First-principles data

Calculations on hexagonal Mg-Ag-Ga compound MgAg₂Ga₆ (space group P6/mmm) with r2SCAN meta-GGA yield a volume-specific absorption cross-section σ_abs/V of a small sphere in H₂O (400–700 nm) of 6.4 μm²/μm³ and a volume-specific absorption cross-section σ_abs/V of a small sphere in H₂O (700–1350 nm) of 1.1 μm²/μm³. With r2SCAN+rVV10, we obtain for rhombohedral La₈SbAs₃Te₄ (space group R3̄m) a volume-specific absorption cross-section σ_abs/V of a small sphere in H₂O (400–700 nm) of 8.3 μm²/μm³ and a volume-specific absorption cross-section σ_abs/V of a small sphere in H₂O (700–1350 nm) of 16 μm²/μm³. Calculations on YPt7Sb2P2 (space group I4/mmm) with r2SCAN meta-GGA yield a volume-specific absorption cross-section σ_abs/V of a small sphere in H₂O (400–700 nm) of 12 μm²/μm³ and a volume-specific absorption cross-section σ_abs/V of a small sphere in H₂O (700–1350 nm) of 4.3 μm²/μm³. Calculations on orthorhombic Ti-V-Mo compound TiVMo₃ (space group Cmcm) with r2SCAN meta-GGA yield a volume-specific absorption cross-section σ_abs/V of a small sphere in H₂O (400–700 nm) of 10 μm²/μm³ and a volume-specific absorption cross-section σ_abs/V of a small sphere in H₂O (700–1350 nm) of 3.4 μm²/μm³. Calculations on La2MgAl3 (space group P63/mmc) with r2SCAN meta-GGA yield a volume-specific absorption cross-section σ_abs/V of a small sphere in H₂O (400–700 nm) of 12 μm²/μm³ and a volume-specific absorption cross-section σ_abs/V of a small sphere in H₂O (700–1350 nm) of 4.0 μm²/μm³. With r2SCAN meta-GGA, we obtain for Ba2Pt5Ag5 (space group Pmmm) a volume-specific absorption cross-section σ_abs/V of a small sphere in H₂O (400–700 nm) of 16 μm²/μm³ and a volume-specific absorption cross-section σ_abs/V of a small sphere in H₂O (700–1350 nm) of 4.3 μm²/μm³. Calculations on orthorhombic Ba-Pd-Ga compound Ba₃PdGa₃ (space group Cmcm) with r2SCAN meta-GGA yield a volume-specific absorption cross-section σ_abs/V of a small sphere in H₂O (400–700 nm) of 18 μm²/μm³ and a volume-specific absorption cross-section σ_abs/V of a small sphere in H₂O (700–1350 nm) of 6.5 μm²/μm³. With r2SCAN meta-GGA, we obtain for Tm2MgGe2 (space group P4/mbm) a volume-specific absorption cross-section σ_abs/V of a small sphere in H₂O (400–700 nm) of 11 μm²/μm³ and a volume-specific absorption cross-section σ_abs/V of a small sphere in H₂O (700–1350 nm) of 5.2 μm²/μm³. With r2SCAN meta-GGA, we obtain for ScAu3 (space group Pmmn) a volume-specific absorption cross-section σ_abs/V of a small sphere in H₂O (400–700 nm) of 20 μm²/μm³ and a volume-specific absorption cross-section σ_abs/V of a small sphere in H₂O (700–1350 nm) of 6.0 μm²/μm³. With r2SCAN meta-GGA, we obtain for cubic Ca-Y-Al compound CaYAl₄ (space group F4̄3m) a volume-specific absorption cross-section σ_abs/V of a small sphere in H₂O (400–700 nm) of 13 μm²/μm³ and a volume-specific absorption cross-section σ_abs/V of a small sphere in H₂O (700–1350 nm) of 6.3 μm²/μm³. With r2SCAN meta-GGA, we obtain for orthorhombic yttrium silver germanide (Y₂AgGe) (space group Amm2) a volume-specific absorption cross-section σ_abs/V of a small sphere in H₂O (400–700 nm) of 21 μm²/μm³ and a volume-specific absorption cross-section σ_abs/V of a small sphere in H₂O (700–1350 nm) of 6.7 μm²/μm³. With r2SCAN meta-GGA, we obtain for Sm2Pd2Cd (space group P4/mbm) a volume-specific absorption cross-section σ_abs/V of a small sphere in H₂O (400–700 nm) of 20 μm²/μm³ and a volume-specific absorption cross-section σ_abs/V of a small sphere in H₂O (700–1350 nm) of 6.0 μm²/μm³. With r2SCAN meta-GGA, we obtain for monoclinic nickel aluminum silicide (Ni₄AlSi₂) (space group P2₁/m) a volume-specific absorption cross-section σ_abs/V of a small sphere in H₂O (400–700 nm) of 20 μm²/μm³ and a volume-specific absorption cross-section σ_abs/V of a small sphere in H₂O (700–1350 nm) of 5.8 μm²/μm³. Calculations on rhombohedral magnesium rhodium antimonide (Mg₂Rh₃Sb₂) (space group R3m) with r2SCAN meta-GGA yield a volume-specific absorption cross-section σ_abs/V of a small sphere in H₂O (400–700 nm) of 21 μm²/μm³ and a volume-specific absorption cross-section σ_abs/V of a small sphere in H₂O (700–1350 nm) of 5.6 μm²/μm³. With r2SCAN meta-GGA, we obtain for HfNiP (space group Pnma) a volume-specific absorption cross-section σ_abs/V of a small sphere in H₂O (400–700 nm) of 13 μm²/μm³ and a volume-specific absorption cross-section σ_abs/V of a small sphere in H₂O (700–1350 nm) of 5.1 μm²/μm³. With r2SCAN meta-GGA, we obtain for tetragonal Co-Ni-Zn compound CoNiZn₂ (space group I4/mmm) a volume-specific absorption cross-section σ_abs/V of a small sphere in H₂O (400–700 nm) of 20 μm²/μm³ and a volume-specific absorption cross-section σ_abs/V of a small sphere in H₂O (700–1350 nm) of 4.3 μm²/μm³. With r2SCAN meta-GGA, we obtain for tetragonal La-V-Ir compound LaV₂Ir₂ (space group I4/mmm) a volume-specific absorption cross-section σ_abs/V of a small sphere in H₂O (400–700 nm) of 13 μm²/μm³ and a volume-specific absorption cross-section σ_abs/V of a small sphere in H₂O (700–1350 nm) of 4.9 μm²/μm³. With r2SCAN meta-GGA, we obtain for orthorhombic Ti-W compound TiW (space group Amm2) a volume-specific absorption cross-section σ_abs/V of a small sphere in H₂O (400–700 nm) of 14 μm²/μm³ and a volume-specific absorption cross-section σ_abs/V of a small sphere in H₂O (700–1350 nm) of 4.5 μm²/μm³. Calculations on hexagonal La-Ir-Ga compound LaIrGa (space group P6₃/mmc) with r2SCAN meta-GGA yield a volume-specific absorption cross-section σ_abs/V of a small sphere in H₂O (400–700 nm) of 15 μm²/μm³ and a volume-specific absorption cross-section σ_abs/V of a small sphere in H₂O (700–1350 nm) of 6.7 μm²/μm³. With r2SCAN meta-GGA, we obtain for monoclinic Zr-Pt compound Zr₅Pt (space group Cm) a volume-specific absorption cross-section σ_abs/V of a small sphere in H₂O (400–700 nm) of 13 μm²/μm³ and a volume-specific absorption cross-section σ_abs/V of a small sphere in H₂O (700–1350 nm) of 4.2 μm²/μm³. Calculations on orthorhombic Ba-Ag-Au compound Ba₈Ag₂Au₃ (space group Cmmm) with r2SCAN meta-GGA yield a volume-specific absorption cross-section σ_abs/V of a small sphere in H₂O (400–700 nm) of 39 μm²/μm³ and a volume-specific absorption cross-section σ_abs/V of a small sphere in H₂O (700–1350 nm) of 8.6 μm²/μm³. Calculations on tetragonal lanthanum platinum copper germanide (La₂Pt₄CuGe₃) (space group P4̄m2) with r2SCAN meta-GGA yield a volume-specific absorption cross-section σ_abs/V of a small sphere in H₂O (400–700 nm) of 19 μm²/μm³ and a volume-specific absorption cross-section σ_abs/V of a small sphere in H₂O (700–1350 nm) of 7.2 μm²/μm³. With r2SCAN meta-GGA, we obtain for TiTaCuAu (space group P4mm) a volume-specific absorption cross-section σ_abs/V of a small sphere in H₂O (400–700 nm) of 11 μm²/μm³ and a volume-specific absorption cross-section σ_abs/V of a small sphere in H₂O (700–1350 nm) of 4.2 μm²/μm³. Calculations on orthorhombic elemental manganese (space group Cmcm) with r2SCAN meta-GGA yield a volume-specific absorption cross-section σ_abs/V of a small sphere in H₂O (400–700 nm) of 18 μm²/μm³ and a volume-specific absorption cross-section σ_abs/V of a small sphere in H₂O (700–1350 nm) of 8.9 μm²/μm³.